Formula & Symmetry & System & Functional & Remark & Result \\
\hline
cubic ZnTe & - & complex of an Al atom occupying a Zn lattice site and an Al atom occupying a Zn lattice site & HSE06 & - & defect magnetic moment μ in the q = +2 state 0 μ_B; defect magnetic moment μ in the q = 0 state 0 μ_B \\
InGaZnO4 & P2/m & N on O's site next to a vacancy of In, an ordered alloy & HSE06 & - & metastable acceptor ionization energy (0/1−) 2.74 eV; metastable acceptor level (0/1−) below Ec 0.25 eV; metastable double acceptor level (1−/2−) above Ev 2.84 eV; metastable double acceptor level (1−/2−) below Ec 0.14 eV; metastable triple acceptor level (2−/3−) above Ev 2.00 eV; metastable triple acceptor level (2−/3−) below Ec 0.98 eV \\
Ba0.1Ca0.9MoO4 & I41/a & random alloy & r2SCAN & - & mixing enthalpy ΔH_mix 9.8 meV atom⁻¹; ΔH_mix/[x(1 − x)] 0.653 eV per shared site; crystallographic density Dx 4.36 g/cc; (V − V_Vegard)/V_Vegard 0.1 % \\
SrTi(BO3)2 & R-3 & (01-12) surface, ending in half a plane of O over B, O, half a plane of O and SrTi & r2SCAN & - & occupied surface-state energy relative to the VBM 0.11 eV; direction-averaged surface stress (tensile positive) 0.7 N/m \\
MgCdTe2 & P-4m2 & interstitial Te & r2SCAN+rVV10 with HSE06 band edges & - & zero-phonon line (ZPL) for electron capture at q = +1 2.01 eV; lattice reorganization energy λ (e⁻ capture, initial q = +1) 0.26 eV; avg. phonon energy (e⁻ capture at q = +1) 21 meV; Huang–Rhys factor S (lower bound, electron capture, q = +1) 12.5; configuration-coordinate crossing-point barrier for electron capture by the +1 charge state 2.99 eV; peak emission energy Eem for electron capture at charge +1 (if radiative) 1.75 eV \\
ZB GaAs & - & complex of a Mg atom occupying a Ga lattice site and a N atom occupying an As lattice site & r2SCAN & - & lowest calculated energy vs. the NN pair (charge -1, separation 4.7 Å) 0.90 eV \\
BeCN₂ & I4̄2d, no. 122 & Sc atom occupying a Be lattice site, μi fixed by the host's decomposition phases & r2SCAN with HSE06 band edges & - & defect formation energy E^f for a mid-gap Fermi level 2.26 eV \\
BiScTe₃ & R3m, no. 160 & Sn atom occupying a Bi lattice site & DD-RSH-CAM & - & acceptor ionization energy (0/1−) 0.00 eV; acceptor level (0/1−) below Ec 1.24 eV \\
MgSeO₃ & Pnma, no. 62 & native Mg interstitial & r2SCAN with HSE06 band edges & further charges may be stable & ZPL energy for hole capture by the +1 charge state 2.87 eV; Franck-Condon shift dFC for capture of a hole by a center of charge +1 2.08 eV; mean phonon energy Eph for capture of a hole by the +1 charge state 35 meV; lower limit on the Huang–Rhys factor for hole capture by a center of charge +1 60.3; classical barrier ΔEb for non-radiative hole capture in the +1 charge state 0.07 eV \\
diamond cubic Si & Fd-3m & As on Si's site next to Zn on Si's site & HSE06 & - & defect magnetic moment μ in the q = 0 state 1 μ_B; defect magnetic moment μ in the q = -1 state 0 μ_B \\
MgS & R3m & Cl on S's site, site 3a at 0 0 0.53, in the growth that favours it most & r2SCAN with HSE06 band edges & further charges may be stable & energy of formation for net charge +1 with the electron chemical potential at the VBM -2.54 eV \\
K₂TeO₃ & P3̄, no. 147 & Te-on-K antisite defect, site 1b, x/a = 0, y/b = 0, z/c = 0.5 & r2SCAN with HSE06 band edges & - & zero-phonon line (ZPL) for electron capture at q = 0 2.52 eV; lattice reorganization energy λ (e⁻ capture, initial q = 0) 1.48 eV; avg. phonon energy (e⁻ capture at q = 0) 34 meV; configuration-coordinate crossing-point barrier for electron capture by the 0 charge state 0.18 eV; peak emission energy Eem for electron capture at charge 0 (if radiative) 1.04 eV; spectral width of the emission at room temperature (e⁻ capture, initial q = 0) 0.69 eV \\
RhGeTe₃ & R3̄, no. 148 & I atom occupying a Te lattice site, at the allowed chemical potentials that minimize its formation energy & r2SCAN+rVV10 with HSE06 band edges & - & energy of formation for net charge +1 with the electron chemical potential at the VBM 1.41 eV; energy of formation for net charge 0 with the electron chemical potential at the VBM 1.94 eV; energy of formation for net charge -1 with the electron chemical potential at the VBM 2.50 eV \\
NaSmSe₂ & R3̄m, no. 166 & native Na interstitial & HSE06 & 4f levels left out & donor level (1+/0) above Ev 2.50 eV; donor ionization energy (1+/0) 0.04 eV \\
B2 TiIr (100) & - & terminated by half a plane of Ti over Ir & r2SCAN & - & local magnetic moment of the topmost Ir atoms 0.02 μ_B \\
MgCd3Te4 & P-43m & Mg vacancy & r2SCAN+rVV10 with HSE06 band edges & further charges may be stable & double acceptor level (1−/2−) above Ev 0.88 eV; double acceptor level (1−/2−) below Ec 1.12 eV \\
Ba₂ZnB₆O₁₂ (001) & P1̄, no. 2 & terminated by Zn over O, from the bulk band edges & r2SCAN & - & electron affinity 1.17 eV \\
RbVO₃ (100) & Pbcm, no. 57 & terminated by Rb over O & r2SCAN & - & onset of empty surface states below the bulk CB edge 0.33 eV; direction-averaged surface stress (tensile positive) -0.8 N/m \\
NiGe (101̄1) & P6₃/mmc, no. 194 & terminated by half a plane of Ni over Ge & r2SCAN & - & direction-averaged surface stress (tensile positive) -0.7 N/m \\
La₃Cu (010) & Cmcm, no. 63 & terminated by La over 2 La & r2SCAN & - & surface energy 0.71 J/m2 \\
SbP₂O₆F₂ & P3̄, no. 147 & - & r2SCAN+rVV10 & - & single-layer electron affinity 5.55 eV; net magnetic moment of the monolayer 1 μB per formula unit; vertical distance between the top and bottom atoms of a layer 6.39 Å; relaxation strain of the exfoliated layer -0.3 %; interlayer spacing in the crystal 6.80 Å; shortest interlayer contact 2.95 Å \\
Sm2ErYP4 & P2/m & neutral Er vacancy, Er-rich & r2SCAN & - & energy of formation 7.66 eV \\
hexagonal La₂O₃ & P3̄m1, no. 164 & native O interstitial & HSE06 & the host may rearrange around O_i(+2); shallow levels aren't counted & upper limit of the stable charge-state range 2 e \\
Ca3YV4O12 & Pm & (100) surface, ending in 2 O over O, CaYV2, O, 2 O, 2 O and O & r2SCAN & - & work function Φ 3.54 eV \\
ordered Cd₀.₅Zn₀.₅Se & Pmn2₁, no. 31 & Cd-site vacancy & r2SCAN+rVV10 with HSE06 band edges & further charges may be stable & double acceptor level (1−/2−) above Ev 0.85 eV; double acceptor level (1−/2−) below Ec 1.00 eV \\
Sc₂Co (110) & I4/mcm, no. 140 & terminated by Sc over 2 Co & r2SCAN & - & work function Φ 3.14 eV \\
monoclinic HfO₂ & - & complex of a Mg atom occupying a Hf lattice site and a Mg atom occupying a Hf lattice site & r2SCAN & the host may rearrange around Mg_Hf–Mg_Hf(+1); a lower state of Mg_Hf–Mg_Hf(+1) may be missing; the host may rearrange around Mg_Hf–Mg_Hf(0) & donor level (1+/0) above Ev -0.53 eV \\
Ba₄Zr₃TiO₁₂ (100) & I4mm, no. 107 & terminated by Zr₃TiO₈ over Ba₄O₄, from the bulk band edges & r2SCAN & - & electron affinity 2.86 eV \\
Fe₃Ir₈ (010) & C2/m, no. 12 & terminated by Fe₃Ir₈ over Fe₃Ir₈ & r2SCAN & - & surface energy 2.94 J/m2 \\
KCdGeAs₂ (010) & P1̄, no. 2 & terminated by Cd over 2 As & r2SCAN+rVV10 & - & outward shift δz of outer Cd atoms with respect to mid-slab -0.09 Å \\
MgAlCrO4 & Imma & (013) surface, ending in half a plane of Cr over 2 O & r2SCAN+U & - & surface energy 2.09 J/m2 \\
BaGe₂P₂ & P4₂mc, no. 105 & Ba-site vacancy, crystallographic site 2a located at 0, 0, 0 & HSE06 & - & acceptor ionization energy (0/1−) 0.01 eV; acceptor level (0/1−) below Ec 1.24 eV; double acceptor level (1−/2−) above Ev 0.05 eV; double acceptor level (1−/2−) below Ec 1.20 eV \\